Calculated properties

HfZrN in #65, -2% strain applied along the [010] axis by DFT (r2SCAN) -> mean atomic volume 15.6 Å³ per atom
ordered Si0.25Ge0.75O2 in #25 by RPBE -> mean atomic volume 9.6 Å³ per atom